First-principles data

PtNiCuAl3 [P4mm] was studied in PET-OMat-S (machine-learned potential), where its bulk modulus equals 148 GPa.
SrCoO6I [P312] was studied in DFT (PBEsol), where its bulk modulus equals 108 GPa.
Within DFT (PBEsol), ordered CaMgSn0.5Ge0.5 [Imma] is found to have a bulk modulus of 45 GPa.
TaNb4 [R-3m] was studied in HSE06 hybrid DFT, where its bulk modulus equals 185 GPa.
BaSc2Mg [Fm-3m] was studied in DFT (PBEsol), where its bulk modulus equals 31 GPa.
Ti3AlB4 [Pmmm] was studied in DFT (PBEsol), where its bulk modulus equals 202 GPa.
Within HSE06 hybrid DFT, ordered Zn2Ta0.5Nb0.5N3 [Cm] is found to have a bulk modulus of 153 GPa.
CaMg [Cmmm] was studied in PET-OMAD-S (machine-learned potential), where its bulk modulus equals 25 GPa.
Within PET-OMAD-S (machine-learned potential), Al2Ir [P4/mmm] is found to have a bulk modulus of 150 GPa.
Within DFT (PBEsol), TiSiC2 [P63mc] is found to have a bulk modulus of 187 GPa.
Li2ZnSiS4 [I-42m] was studied in PET-OMAD-S (machine-learned potential), where its bulk modulus equals 49 GPa.
TiZrNi [I4mm] was studied in DFT (PBEsol), where its bulk modulus equals 138 GPa.